| Compound | System | Theory | Remark | Bare-substrate work function [eV] |
|---|---|---|---|---|
| clean Cu(111) | ordered monolayer of the phosphonic acid C18H39O3P (R-PO(OH)2 → RPO3* + H2, R = octadecyl), 5.21 molecules per nm², 2 per cell | BEEF-vdW on rev-vdW-DF2 geometries | not checked against measurements | 4.99 |